formula, case, theory, remark, Fermi level above the 4H-SiC VBM at which charge states +4 and +1 have equal formation energy [eV]
Si on C's site near the interface of nitrided SiO2 on the polar faces of 4H-SiC, "3.1 Å into the 4H-SiC from interface 2, the C face, (000-1), of 4H-SiC against nitrided SiO2, at a site bonded to 4 Si", TASK, one site in one model; includes a wider rearrangement of the stack; not converged with the cell's size; the same calculation in HSE06 missed its lab check, 0.07